First-principles data

We ran BEEF-vdW on the (010) surface of IrSi in P21/c (15.9 Å film) (remark: doubtful: it includes the strain energy of another functional's geometry) and found that its surface energy σ is 2.08 J/m².
When a neutral Ge vacancy (site 3 of 4) in SnGe4Se4Te in Cm (30-atom cell, from the pure elements) is calculated with PET-OMAD-S (machine-learned potential), the E_f is 0.20 eV.
We ran HISS+SOC on D1a MoNi4 and found that its DOS within ~0.2 eV of E_F is 0.555 states/eV per atom.
We ran r2SCAN+D3(BJ) on neutral antisite Sn on the Ge sublattice (Sn_Ge) in Sn2Ge3SiN8 in R3m (relative to the pure elements, supercell of 28 atoms) (remark: doubtful: it includes the strain energy of another functional's geometry) and found that its E_f is 0.71 eV.
When La2AgCu (110) in P4/mmm (d_slab = 13.1 Å) is calculated with DFT-PBEsol, the surface energy σ is 0.90 J/m².
When Al2GeTe in I-42d is calculated with PBEsol+D3 (remark: doubtful: it includes the strain energy of another functional's geometry), the formation energy from the elements is -0.14 eV per atom.
When the (100) surface of B5N4P in I-4 (9.0 Å film) is calculated with DFT-r2SCAN, the conduction band minimum below the vacuum level is 3.58 eV.
When a neutral Ge vacancy in Ta5BGe3 in P63/mcm (36-atom cell, from the pure elements) is calculated with MACE-MPA-0 (machine-learned potential), the E_f is 2.46 eV.
When MoNi6Al in P4/mmm is calculated with BEEF-vdW, the DOS within ~0.4 eV of E_F is 0.819 states/eV per atom.
We ran r2SCAN+rVV10 on a neutral vacant Sc site (Va_Sc) (next to 2 C and 1 N) in Sc8C3N in R-3m (24 atoms per supercell) and found that its DOS within ~0.4 eV of E_F is 0.619 states/eV per atom.
When a neutral Ge vacancy (site 3 of 7) in SnGe in R3m (42-atom cell) is calculated with DFT-HSE06, the DOS within ~0.4 eV of E_F is 0.161 states/eV per atom.
We ran HISS on YBiO4 in P2/c (remark: doubtful) and found that its theoretical largest spacing between adjacent energy levels near the Fermi level is 3.647 eV and its theoretical ε(lowest unoccupied) − ε(highest occupied) is 3.647 eV.
We ran DFT-HSE06 on Sn incorporated on the Sb sublattice (Sn_Sb) (6-fold site) in a sheet of Bi2Sb2S3Se3 (site fraction 1/12) (remark: doubtful) and found that its conduction band minimum below the vacuum level is 4.53 eV.
When Cd substituting for Ca (4-fold site) in Ca3SnF2 in Cmcm (1 in 12) is calculated with PBEsol+D3 (remark: doubtful: it includes the strain energy of another functional's geometry), the substitution energy E_sub is 2.59 eV.
When Ti4N2AsSb in P-6m2 is calculated with DFT (LDA), the DOS within ~0.4 eV of E_F is 0.521 states/eV per atom.
When a neutral Pt vacancy (12-fold site) in Pt5AlSi in P4/mmm (28-atom cell) is calculated with DFT-HSE06, the DOS within ~0.4 eV of E_F is 0.289 states/eV per atom.
We ran DFT-HSE06 on Pb5SSe2Te2 (100) in Immm (d_slab = 8.8 Å) and found that its theoretical band-gap energy is 1.10 eV.
We ran DFT-HSE06 on RuIr2Co in I4/mmm and found that its net magnetization is 0.58 Bohr magnetons per atom.
When TiSiO4 in P63mc is calculated with DFT-PBEsol, the electron band mass is 2.75 m0.
When Mo substituting for Fe in FeCo2Ga in Fm-3m (1 in 8) is calculated with DFT-r2SCAN, the substitution energy E_sub is 0.79 eV.
When La2PtGa (010) in P21/m (d_slab = 8.6 Å) is calculated with SG4, the DOS within ~0.2 eV of E_F is 1.072 states/eV per atom.
We ran BEEF-vdW on ScPtNiGa (11-20) in P-6m2 (d_slab = 8.3 Å) and found that its DOS within ~0.2 eV of E_F is 0.642 states/eV per atom.
When Rb2KTeH in P4/mmm is calculated with r2SCAN+D4, the theoretical largest spacing between adjacent energy levels near the Fermi level is 2.901 eV and the theoretical ε(lowest unoccupied) − ε(highest occupied) is 2.901 eV.
We ran DFT-PBEsol on C incorporated on the O sublattice (C_O) (next to 1 Nb) in tetragonal perovskite KNbO3 (site fraction 1/18) and found that its net spin magnetisation per cell is 2 μ_B and its maximum site-projected spin moment is 1.041 μ_B.
When Sc2TeSeCl2 in C2/c is calculated with PET-MAD-S 1.6+D3(BJ) (machine-learned potential), the formation energy from the elements is -2.05 eV per atom.
We ran mBEEF on FeCr2Se4 in C2/m and found that its net magnetization is 1.14 Bohr magnetons per atom.
When NbRu3Ge2 (110) in P4/mmm (d_slab = 8.5 Å) is calculated with DFT-PBEsol, the work function Φ is 4.55 eV.
When Ta incorporated on the Mo sublattice (Ta_Mo) in MoP2 in Cmc21 (site fraction 1/12) is calculated with OFR2, the DOS within ~0.4 eV of E_F is 0.211 states/eV per atom.
We ran DFT-HSE06 on AgZn2AlSe4 in I-42m and found that its electron band mass is 0.15 m0.
When TiTaO4 (001) in P2/c (d_slab = 10.0 Å) is calculated with PBEsol+U (remark: doubtful: it includes the strain energy of another functional's geometry), the surface energy σ is 1.04 J/m².
We ran DFT-PBEsol on Mg2La4HgSn in Pmmm and found that its DOS within ~0.4 eV of E_F is 0.986 states/eV per atom, its G_Hill is 19.62 GPa, its VRH-averaged elastic modulus E is 51.35 GPa, its ν (Hill average) is 0.308, its longitudinal sound velocity v_l (polycrystalline) is 3.288 km s⁻¹ and its transverse elastic wave velocity in the polycrystal is 1.730 km s⁻¹.
We ran TM on Bi incorporated on the Cu sublattice (Bi_Cu) in Cu2GeS3 in Imm2 (site fraction 1/10) and found that its DOS within ~0.4 eV of E_F is 0.132 states/eV per atom.